Computed values

compound & symmetry & system & method & remark & result & lab value \\
\hline
RbTlS & C2/m & (110) slab, slab thickness = 4.2 Å & HSE06 & - & CBM depth below vacuum 1.88 eV & - \\
thortveitite-type Sc2Ge2O7 & C2/m & Ir substituting for Ge, 1 in 6 & HLE17 & - & net spin magnetization integrated over the cell 1.007 Bohr magnetons; maximum site-projected spin moment 0.610 Bohr magnetons & - \\
SrH12O6Cl2 & P321 & Se-on-Cl substitution, substitution level 1/4 & r2SCAN & - & net spin magnetization integrated over the cell 1 Bohr magnetons; maximum site-projected spin moment 0.515 Bohr magnetons & - \\
KNbO3 & Pm & Rh-on-Nb substitution, substitution level 1/6 & r2SCAN & - & length of lattice vector a 3.967 Å; cell length b 3.967 Å; c lattice constant 4.055 Å; mean dopant-site bond length (CN = 6) 1.972 Å; volume change per atom -1.926 % & - \\
Fe5O8 & C2/m & (110) slab, slab thickness = 4.8 Å & r2SCAN & - & mean NN distance 1.853 Å; slab thickness between the outermost nuclei 3.739 Å; minimum interatomic distance 1.743 Å & - \\
NaBa3SbO6 & R-3c & neutral Na vacancy, 44-atom simulation cell, with respect to the elemental phases & r2SCAN & - & energy of formation 4.15 eV & - \\
USbTe & P4/nmm & Br-on-Te substitution, substitution level 1/8 & PBEsol & - & length of lattice vector a 4.243 Å; c lattice constant 8.822 Å; mean dopant-site bond length (CN = 5) 3.120 Å; volume change per atom -0.269 % & - \\
ordered CsUO3Br0.5Cl0.5 & Pm & - & HISS & doubtful: it includes the strain energy of another functional's geometry & ΔH_mix relative to CsUO3Cl (P21/m) and CsUO3Br (P21/m) 0.788 meV per atom & - \\
Cs2RbNbOF5 & I4mm & - & SevenNet-0 (machine-learned potential) & - & volume 21.7 Å³ per atom & - \\
Mg2Ir3Sb & - & (10-10) thin film, slab thickness of about 8 Å, indexed in the ordered cell, Mg atoms nearest the surface replaced with In & LDA & - & density of states N(E) averaged over approximately E_F ± 0.2 eV 0.387 states/eV per atom & - \\
NaAlAsO4F & C2/c & neutral F vacancy, 32-atom simulation cell & PBEsol & doubtful & net spin magnetization integrated over the cell 0.332 Bohr magnetons; maximum site-projected spin moment 0.019 Bohr magnetons & - \\
ScCu4ZnAl2 & P4/mmm & Si-on-Al substitution (8-fold site), substitution level 1/8 & LDA & - & density of states N(E) averaged over approximately E_F ± 0.4 eV 0.385 states/eV per atom & - \\
ordered Mg0.5Cd0.25Zn0.25S & I-42m & Cu-on-Cd substitution, substitution level 1/4 & N12 & - & net spin magnetization integrated over the cell 1 Bohr magnetons; maximum site-projected spin moment 0.339 Bohr magnetons & - \\
HfNbSn & I4/mmm & - & PET-OMat-S (machine-learned potential) & - & volume 21.2 Å³ per atom & - \\
ScCu5Ga7 & Cm & Zn substituting for Ga (next to 4 Cu, 9 Ga and 1 Sc), 1 in 14 & PBEsol & - & density of states N(E) averaged over approximately E_F ± 0.4 eV 0.261 states/eV per atom & - \\
Ge7C5 & Cm & Al-on-Ge substitution (site 5 of 7), substitution level 1/21 & vdW-DF3-opt2 & - & density of states N(E) averaged over approximately E_F ± 0.4 eV 0.115 states/eV per atom & - \\
MgMnBi2S4Br2 & C2/m & (100) slab, slab thickness = 12.5 Å & r²SCAN+SOC & not the ground state & maximum site-projected spin moment 4.433 Bohr magnetons; maximum magnitude of the site-projected orbital moment 0.003 Bohr magnetons & - \\
LiCaCoH6 & F-43m & (110) slab, slab thickness = 4.7 Å & PBEsol & - & calculated direct gap E_g,dir 2.334 eV & - \\
zircon-type LuVO4 & - & - & CAM-B3LYP & - & calculated maximum gap around the Fermi energy 7.744 eV; calculated electronic gap between occupied and empty levels 7.744 eV & band gap 3.8 eV (single crystal) \\
Ti3Te5 & P-1 & S-on-Te substitution (site 4 of 5), substitution level 1/20 & HSE03 & - & density of states N(E) averaged over approximately E_F ± 0.4 eV 0.497 states/eV per atom & - \\
ordered K2.5Li0.5Sb & R-3m & - & HSE06 & - & calculated direct gap E_g,dir 1.235 eV & - \\
α-PbCl2-type MnF2 & - & neutral Mn vacancy, 24-atom simulation cell & RS-DDH & not the ground state & calculated electronic gap between occupied and empty levels 3.386 eV; net spin magnetization integrated over the cell 33 Bohr magnetons; maximum site-projected spin moment 4.438 Bohr magnetons & - \\
Ru3Co5Ni2 & Cm & - & PBEsol & - & net magnetic moment μ 0.74 μB/atom & - \\
Sc6N5 & C2/m & - & r2SCAN & - & length of lattice vector a 5.536 Å; cell length b 9.571 Å; c lattice constant 5.533 Å & - \\
RbMg4Sb3 & R-3m & neutral Sb vacancy (4-fold site), 32-atom cell, from the pure elements & r2SCAN & - & energy of formation 3.20 eV & - \\
NbSn2S6 & - & neutral S-on-Sn antisite in a sheet, 27-atom simulation cell, with respect to the elemental phases & vdW-DF3-opt1 & doubtful: it includes the strain energy of another functional's geometry & energy of formation 2.13 eV & - \\
Sc9Al3O2 & P-3m1 & Zn-on-Al substitution (site 1 of 2), substitution level 1/6 & LDA & doubtful: it includes the strain energy of another functional's geometry & substitutional energy 0.44 eV & - \\
Zr3SiGe2 & C2/c & - & mBEEF & doubtful: it includes the strain energy of another functional's geometry & E_f -0.87 eV per atom & - \\
ZrFeCo2 & C2/m & neutral Zr vacancy (20-fold site), 36-atom simulation cell, with respect to the elemental phases & BEEF-vdW & doubtful: it includes the strain energy of another functional's geometry & energy of formation 3.70 eV & - \\
SrNiGa3 & I4mm & (100) slab, slab thickness = 10.7 Å & LDA & doubtful: it includes the strain energy of another functional's geometry & surface energy 1.15 J m-2 & - \\
SrCu2Sn & R-3m & - & PET-MAD-S 1.6 (machine-learned potential) & without LO-TO splitting & top zone-centre optical mode 201 cm⁻¹ & - \\
cubic SrTiO3 & Pm-3m & Ba substituting for Sr, 1 in 8 & r2SCAN & - & length of lattice vector a 3.924 Å; mean dopant-site bond length (CN = 12) 2.808 Å; volume change per atom 0.825 % & - \\